DFT results

When W substituting for Nb in beta-Nb2C [P-31m] (1 in 18) is calculated with PET-OMat-S (machine-learned potential), the energy of substitution is 0.57 eV.
We ran PBEsol+DMFT on the point defect Va_Br (q = 0) in ordered Hf0.5Ti0.5Br3 [P-31m] (24 atoms per supercell) and found that its maximum long-time d-shell magnetic moment in the paramagnetic phase is 1.549 μB and its max. d-shell μ_inst is 1.869 μB.
When the point defect P_Se in AgIn5S4Se4 [P-42m] (site fraction 1/8) is calculated with vdW-DF2 (remark: doubtful: the k-mesh, or the interpolation on it, may be too coarse), the total spin magnetic moment of the cell is 0.240 μB and the highest spin magnetic moment among all atomic sites is 0.062 μB.
We ran DFT (r2SCAN) on the point defect Pd_Bi in Bi2O2Se (bismuth oxyselenide) [I4/mmm] (site fraction 1/10) and found that its a-axis lattice constant is 3.881 Å, its lattice parameter c is 12.86 Å, its doped-site bond distance d_avg, averaged over the 4 nearest neighbours is 2.527 Å and its volume change per atom is 4.059 %.
We ran M06-SX on a neutral Se vacancy (site 3 of 6) in RaGa2SiSe6 [P1] (30-atom cell) and found that its computed largest E_g near the Fermi energy is 3.178 eV and its computed energy of the lowest unoccupied state relative to the highest occupied state is 3.178 eV.
When a (100)-oriented surface of Ca2MgSbBi [Cmc21] (9.4 Å thick film) is calculated with optB88-vdW, the electron affinity (EA) is 3.13 eV.
We ran WC on the (11-20) surface of BaAuSn [P-6m2] (4.9 Å film) (remark: doubtful: it includes the strain energy of another functional's geometry) and found that its surface energy σ is 0.81 J/m^2.
We ran DFT (PBEsol) on the point defect Hf_Ta (site 1 of 2) in ordered Ta2W2.5Mo0.5 [P4/mmm] (site fraction 1/16) and found that its energy of substitution is 0.66 eV.
When a (010)-oriented surface of Fe3Si4 [C2/m] (3.6 Å thick film) is calculated with HISS, the workfunction is 4.39 eV.
We ran PET-OMat-S (machine-learned potential) on a (100)-oriented surface of Co3AlSi5 [C2/c] (11.4 Å thick film) and found that its surface energy σ is 1.63 J/m^2.
We ran hybrid DFT (HSE06) on P substituting for S in YPd3S4 [Pm-3n] (1 in 16) and found that its energy of substitution is 0.57 eV.
When the point defect As_Ge (next to 1 Ge, 3 Hf and 5 Mo) in Hf2Mo3Ge4 [P21/c] (site fraction 1/16) is calculated with vdW-DF3-opt1, the density of electronic states g(E) within roughly 0.4 eV on either side of the Fermi level is 0.643 states/eV per atom.
When a (10-10)-oriented surface of Y3CBi [P63/mmc] (5.8 Å thick film) is calculated with DFT (LDA), the density of electronic states g(E) within roughly 0.2 eV on either side of the Fermi level is 1.068 states/eV per atom.
When tellurantimony (antimony telluride) is calculated with rVV10, the computed energy of the lowest unoccupied state relative to the highest occupied state is 0.053 eV.
We ran r2SCAN+D3(BJ) on SbSe2 [P-3m1] and found that its mean atomic volume is 26.3 Å³/atom.
When Ca2FeWO6 [R3] is calculated with DFT (r2SCAN), the density of electronic states g(E) within roughly 0.4 eV on either side of the Fermi level is 0.171 states/eV per atom, the spin polarization P close to the Fermi level is -99.70 % and the highest spin magnetic moment among all atomic sites is 3.681 μB.
When the point defect Pd_Ag (next to 5 Ag and 7 Pt) in Pt7Ag5 [P2/m] (site fraction 1/10) is calculated with SOGGA, the density of electronic states g(E) within roughly 0.4 eV on either side of the Fermi level is 0.932 states/eV per atom.
We ran DFT (r2SCAN) on the point defect Bi_Ti in HfNb2TiO8 [Cmm2] (site fraction 1/4) and found that its density of electronic states g(E) within roughly 0.4 eV on either side of the Fermi level is 0.300 states/eV per atom, its spin polarization P close to the Fermi level is 72.82 %, its total spin magnetic moment of the cell is 7 μB and its highest spin magnetic moment among all atomic sites is 0.747 μB.
We ran DFT (PBEsol) on Ir4CuAl5 [P4/mmm] and found that its mean atomic volume is 13.3 Å³/atom.
When PbSnSSe [R-3m] is calculated with DFT (PBEsol) (remark: without LO-TO splitting), the ω_max(Γ) is 224 1/cm.
We ran hybrid DFT (HSE06) on a (110)-oriented surface of Ti5AuIn4 [P4/mmm] (8.3 Å thick film) and found that its density of electronic states g(E) within roughly 0.2 eV on either side of the Fermi level is 0.762 states/eV per atom.
When the point defect Te_As (site 2 of 2) in Ga3As2Sb [P31m] (site fraction 1/12) is calculated with AM05 (remark: doubtful: it includes the strain energy of another functional's geometry), the energy of substitution is 0.46 eV.
We ran HSEsol on the (001) surface of Ge5Si [C2/m] (10.2 Å film, hydrogen-capped) and found that its computed electronic band gap is 1.83 eV.
We ran vdW-DF2 on a (100)-oriented surface of BaCuBiAs [P4/nmm] (10.9 Å thick film) (remark: doubtful: it includes the strain energy of another functional's geometry) and found that its surface energy σ is 0.39 J/m^2.
When the (110) surface of Y2PdAg [P4/mmm] (5.0 Å film) is calculated with hybrid DFT (HSE06), the computed electronic band gap is 0.00 eV.
When the point defect Au_Pt (q = 0) in MgPtAu6 [C2/m] (32 atoms per supercell) is calculated with hybrid DFT (HSE06), the density of electronic states g(E) within roughly 0.4 eV on either side of the Fermi level is 0.256 states/eV per atom.
When CsNaHgTe2 [I-4m2] is calculated with WC, the hole effective mass m_h* harmonically averaged over directions is 0.172 m_e, the elastic stiffness c11 is 41.23 GPa and the elastic stiffness c12 is 11.50 GPa.
We ran MACE-MPA-0 (machine-learned potential) on Hg2Zn3Se3Te2 [R3m] and found that its bulk modulus is 43 GPa.
We ran DFT (r2SCAN) on the (10-10) surface of ScZrN2 [R-3m] (9.2 Å film) and found that its computed electronic band gap is 0.00 eV.
We ran Stillinger-Weber (force field) on the (110) surface of Zn2CdS3 [Cmc21] (17.5 Å film) (remark: doubtful: the cell isn't fully relaxed) and found that its surface energy σ is 1.06 J/m^2.
We ran vdW-DF-cx on TiIrGe [P-6m2] and found that its density of electronic states g(E) within roughly 0.4 eV on either side of the Fermi level is 0.655 states/eV per atom.
When K2SnI6 [P21/c] is calculated with MACE-MPA-0 (machine-learned potential), the mean atomic volume is 44.7 Å³/atom.